Simulation summary

Ba2Pb2As2O [I4/mmm] by MACE-MPA-0 (machine-learned potential) → c44 17.07 GPa, Poisson's ratio (Voigt–Reuss–Hill average) 0.275, longitudinal sound velocity v_l (polycrystalline) 3.142 km s⁻¹, S-wave velocity of the polycrystalline material 1.750 km s⁻¹, Debye characteristic temperature from elastic data 187.2 K
intermetallic TiFe4Au [#216] by PBEsol (remark: doubtful) → c44 125.0 GPa, maximum site-projected spin moment 1.837 Bohr magnetons, Poisson's ratio (Voigt–Reuss–Hill average) 0.278, longitudinal sound velocity v_l (polycrystalline) 5.652 km s⁻¹, S-wave velocity of the polycrystalline material 3.133 km s⁻¹, Debye characteristic temperature from elastic data 448.8 K
Cd5HgS5Se [#156] by Stillinger-Weber (force field) → c44 33.31 GPa, Poisson's ratio (Voigt–Reuss–Hill average) 0.247, longitudinal sound velocity v_l (polycrystalline) 4.455 km s⁻¹, S-wave velocity of the polycrystalline material 2.583 km s⁻¹, Debye characteristic temperature from elastic data 290.5 K
LaCu2InO4 (lanthanum copper indium oxide) [#164] by SevenNet-0 (machine-learned potential) → c44 9.03 GPa, Poisson's ratio (Voigt–Reuss–Hill average) 0.407, longitudinal sound velocity v_l (polycrystalline) 4.739 km s⁻¹, S-wave velocity of the polycrystalline material 1.875 km s⁻¹, Debye characteristic temperature from elastic data 248.7 K
BeHg4Se5 (beryllium mercury selenide) [#82] by vdW-DF2 → c44 19.49 GPa, Poisson's ratio (Voigt–Reuss–Hill average) 0.340, longitudinal sound velocity v_l (polycrystalline) 2.900 km s⁻¹, S-wave velocity of the polycrystalline material 1.430 km s⁻¹, Debye characteristic temperature from elastic data 153.7 K
ZrPtPdIn [F-43m] by PBEsol → c44 65.59 GPa, ħω_p (directional average) 4.451 eV, mean ρ_0 × λ over crystal directions 12.06 10⁻¹⁶ Ω m², Poisson's ratio (Voigt–Reuss–Hill average) 0.411
Sn5Ge4Pb3 [#156] by PET-OMAD-S (machine-learned potential) → c44 14.38 GPa, Poisson's ratio (Voigt–Reuss–Hill average) 0.319, longitudinal sound velocity v_l (polycrystalline) 3.135 km s⁻¹, S-wave velocity of the polycrystalline material 1.618 km s⁻¹, Debye characteristic temperature from elastic data 169.6 K
Hg2GeTe4 [I-4] by MACE-MPA-0+D3(BJ) (machine-learned potential) → c44 18.29 GPa, Poisson's ratio (Voigt–Reuss–Hill average) 0.299, longitudinal sound velocity v_l (polycrystalline) 2.506 km s⁻¹, S-wave velocity of the polycrystalline material 1.342 km s⁻¹, Debye characteristic temperature from elastic data 140.2 K
ordered In0.5Ga0.5S0.5Te0.5 [#164] by LDA → c44 12.28 GPa, Poisson's ratio (Voigt–Reuss–Hill average) 0.275
CdHgZn6S8 [P3m1] by Stillinger-Weber (force field) → c44 24.23 GPa, Poisson's ratio (Voigt–Reuss–Hill average) 0.344, longitudinal sound velocity v_l (polycrystalline) 5.038 km s⁻¹, S-wave velocity of the polycrystalline material 2.459 km s⁻¹, Debye characteristic temperature from elastic data 298.1 K
TaTiPd2Cu2Al2 [#115] by PET-MAD-S 1.6 (machine-learned potential) → c44 83.28 GPa, Poisson's ratio (Voigt–Reuss–Hill average) 0.355, longitudinal sound velocity v_l (polycrystalline) 5.077 km s⁻¹, S-wave velocity of the polycrystalline material 2.409 km s⁻¹, Debye characteristic temperature from elastic data 331.1 K
BaCaSb (barium calcium antimonide) [#129] by PBEsol → c44 1.37 GPa, ħω_p (directional average) 2.316 eV, ω_p (basal plane) 1.756 eV, c-axis Drude plasma frequency 3.150 eV, mean ρ_0 × λ over crystal directions 19.05 10⁻¹⁶ Ω m², basal-plane ρλ 29.87 10⁻¹⁶ Ω m²
MgLaNO [#123] by MACE-MPA-0 (machine-learned potential) → c44 57.32 GPa, Poisson's ratio (Voigt–Reuss–Hill average) 0.255, longitudinal sound velocity v_l (polycrystalline) 5.776 km s⁻¹, S-wave velocity of the polycrystalline material 3.314 km s⁻¹, Debye characteristic temperature from elastic data 444.1 K
K2PI5 [I4mm] by SevenNet-l3i5 (machine-learned potential) → c44 4.65 GPa, Poisson's ratio (Voigt–Reuss–Hill average) 0.291, longitudinal sound velocity v_l (polycrystalline) 2.100 km s⁻¹, S-wave velocity of the polycrystalline material 1.140 km s⁻¹, Debye characteristic temperature from elastic data 107.3 K
K2ScBO4 [I-4] by SevenNet-0 (machine-learned potential) → c44 30.15 GPa, Poisson's ratio (Voigt–Reuss–Hill average) 0.330
GaAl4N2As3 [#119] by PBEsol → c44 63.22 GPa, Poisson's ratio (Voigt–Reuss–Hill average) 0.301, empirical Vickers hardness estimate 6.996 GPa, longitudinal sound velocity v_l (polycrystalline) 6.180 km s⁻¹, S-wave velocity of the polycrystalline material 3.297 km s⁻¹, Debye characteristic temperature from elastic data 428.4 K